The neutral point defect Si_Nb in monoclinic TiSiNbGe3 (C2) (pure-element reservoirs, 36-atom supercell) was studied in HSE06 (remark: doubtful: it includes the strain energy of another functional's geometry), where its energy of formation equals 4.59 eV.
Within PBEsol, the (001) surface plane of tetragonal ZrMg (P4/nmm) (thickness t = 9.5 Å) is found to have an electron work function of 3.65 eV.
The (010) surface plane of monoclinic CrSrBaO4 (P21/m) (thickness t = 14.4 Å) was studied in r²SCAN+rVV10, where its largest local magnetic moment (spin contribution) equals 1.560 Bohr magnetons.
Within r2SCAN, orthorhombic Cu2GeSe2Te (Imm2) is found to have an average volume per atom of 23.2 A^3/atom.
Within PET-OMat-S (machine-learned potential), the (11-20) surface plane of hexagonal ZnKSb (P-6m2) (thickness t = 11.2 Å) is found to have a surface energy per unit area of 0.34 J/m².
The neutral point defect V_Ba in cubic HgBaNaSb (F-43m) (pure-element reservoirs, 32-atom supercell) was studied in PBEsol (remark: doubtful: two programs disagree under PBEsol), where its energy of formation equals 2.77 eV.
monoclinic Al4Pt11Sn (Pm) (long dopant–dopant distance) was studied in r2SCAN, where its D(E) averaged from about 0.4 eV below to about 0.4 eV above E_F equals 0.231 states/eV per atom.
Within HSE06, the point defect Cd_Nb in monoclinic aluminium niobate (16.7% Cd doping) is found to have a calculated largest energy gap near the Fermi level of 1.811 eV, a calculated energy gap between occupied and unoccupied states of 0.609 eV, a total magnetization of the cell of 1 Bohr magnetons and a largest local magnetic moment (spin contribution) of 0.866 Bohr magnetons.
Within HSE06, the (110) surface plane of tetragonal ZnAuCa4 (P4/mmm) (thickness t = 10.3 Å) (remark: doubtful) is found to have a D(E) averaged from about 0.2 eV below to about 0.2 eV above E_F of 0.775 states/eV per atom.
The neutral point defect V_O (site 1 of 2) in tetragonal Bi2CaO6 (P42/mnm) (periodic cell with 36 atoms) was studied in LDA, where its calculated energy gap between occupied and unoccupied states equals 0.000 eV.
The neutral point defect Sn_Si (site 2 of 3) in tetragonal ordered Sn0.4Si0.6 (I-4m2) (30-site supercell, μ_Si at the Si-rich limit) was studied in r²SCAN+SOC (remark: doubtful: it includes the strain energy of another functional's geometry), where its energy of formation equals -0.39 eV.
Within HISS, RuCo2GeSi2 (P4mm) is found to have a calculated band gap of 0.00 eV.
The (101) surface plane of tetragonal Mn5V4Nb (P4/mmm) (thickness t = 11.3 Å) was studied in HSEsol, where its D(E) averaged from about 0.2 eV below to about 0.2 eV above E_F equals 0.319 states/eV per atom.
Within r2SCAN, rhombohedral Ta2NbTi2C5 (R-3m) is found to have a unit cell dimension a of 3.126 Å and a unit-cell parameter c of 38.21 Å.
tetragonal In5Cu (I4/mcm) was studied in PBEsol, where its average volume per atom equals 22.8 A^3/atom.
Ba4Mg3Zn (P4/mmm) was studied in HSE06, where its D(E) averaged from about 0.4 eV below to about 0.4 eV above E_F equals 0.792 states/eV per atom.
Within vdW-DF-cx, the neutral point defect Li_i in triclinic PdIrSr2O6 (P-1) (periodic cell with 30 atoms) is found to have a D(E) averaged from about 0.4 eV below to about 0.4 eV above E_F of 0.430 states/eV per atom, a spin polarisation near the Fermi level of -24.30 %, a total magnetization of the cell of 7.235 Bohr magnetons and a largest local magnetic moment (spin contribution) of 1.107 Bohr magnetons.
trigonal Al3NiCo2 (P3m1) was studied in r2SCAN (remark: doubtful), where its bulk modulus K equals 139 GPa.
The neutral point defect P_i in monoclinic TiCaP2O8 (C2/m) (periodic cell with 36 atoms) was studied in r2SCAN, where its total magnetization of the cell equals 1 Bohr magnetons and its largest local magnetic moment (spin contribution) equals 0.571 Bohr magnetons.
Within PBEsol, tetragonal lead(IV) oxide (PbO2) (I4/m) is found to have a formation enthalpy of -0.87 eV/atom. Experiment gives PbO2 (P42/mnm) a formation enthalpy of -66.3 kcal/mol (298 K).
Within r²SCAN+rVV10, hexagonal Al3Co2RhHf3 (P-62m) is found to have a calculated band gap of 0.00 eV.
tetragonal RuFe4Si7 (I4/mmm) (middle dopant pair) was studied in LDA (remark: doubtful: it includes the strain energy of another functional's geometry), where its E(pair) − E(isolated defects) equals 1.278 eV.
Within HSE06, the (100) surface plane of orthorhombic HfSr2S4 (Pbam) (thickness t = 14.6 Å) is found to have a mean NN distance of 2.636 Å, a geometric slab thickness excluding atomic radii of 13.98 Å and a shortest interatomic distance d_min of 2.390 Å.
A neutral Hf vacancy (site 3 of 3) in Hf10Ge7 (P-31m) (34-atom cell) was studied in BEEF-vdW, where its D(E) averaged from about 0.4 eV below to about 0.4 eV above E_F equals 0.586 states/eV per atom.
Te substituting for As (site 1 of 2) in Ga5As3Se3 (Pmm2) (1 in 12) was studied in r²SCAN+D3(BJ)-ATM (remark: doubtful), where its substitution energy E_sub equals 1.49 eV.
Within PBEsol+DMFT, the point defect Cr_Zr in rock-salt zirconium mononitride (3.7% Cr doping) is found to have a highest long-lived on-site d-electron moment in the paramagnetic (PM) phase of 2.569 Bohr magnetons and an instantaneous d-shell moment (maximum over sites) of 2.841 Bohr magnetons.
The neutral point defect Co_Zn in cubic ZnCo4Sc (F-43m) (periodic cell with 24 atoms) was studied in PBEsol+DMFT, where its highest long-lived on-site d-electron moment in the paramagnetic (PM) phase equals 1.594 Bohr magnetons and its instantaneous d-shell moment (maximum over sites) equals 1.850 Bohr magnetons.
The point defect Ta_V (next to 4 Co, 6 Ga and 4 V) in rhombohedral Ga2Co2V3 (R-3m) (1 out of 12) was studied in PBEsol+DMFT, where its highest long-lived on-site d-electron moment in the paramagnetic (PM) phase equals 0.504 Bohr magnetons and its instantaneous d-shell moment (maximum over sites) equals 1.907 Bohr magnetons.
The neutral point defect Ga_i in cubic Ga4W (Im-3m) (25-site supercell, μ_W at the W-rich limit) was studied in PBEsol, where its energy of formation equals 0.57 eV.
orthorhombic VZn2O4 (Imma) was studied in r2SCAN, where its largest local magnetic moment (spin contribution) equals 0.876 Bohr magnetons.
Within r2SCAN, rhombohedral W3IrZrHf (R3m) is found to have a D_calc of 15.72 g/cm³, a mean NN distance of 2.792 Å, a unit cell dimension a of 5.257 Å, a unit-cell parameter c of 13.42 Å, a mean W–neighbor distance (6 nearest neighbors) of 2.653 Å and a mean Ir–neighbor distance (6 nearest neighbors) of 2.703 Å.
Within r²SCAN+SOC, the point defect Sb_Mo (site 1 of 3) in rhombohedral Mo5WN6 (R32) (1 out of 20) (remark: doubtful: it includes the strain energy of another functional's geometry) is found to have a substitution energy E_sub of 3.93 eV.